First-principles data

crystal; case; method; remark; core-level Hf 4f7/2 binding energy (from the vacuum level of the adsorbate-free surface, calibrated to one measured line) [eV]
hydroxylated (-111) face of monoclinic-phase HfO2 bearing 2.3 terminal and 2.3 bridging OH groups per square nanometer; "surface Hf atom (bonded to 6 O and H, and to C of the adsorbate; 1.8 Å below the adsorbate-free surface's top heavy atom) beside the adsorbed product of the step O-H* + Hf(MeCp)2Me(OMe) → O-Hf(MeCp)Me(OMe)* + MeCpH, at a coverage of 0.76/nm²"; PBEsol ΔSCF on r2SCAN+rVV10 geometries; "its lab check passed, but had no case like this; its calibration, in a metal, may not carry over; the product may have lower forms; less sure for a transition metal in a compound"; 21.09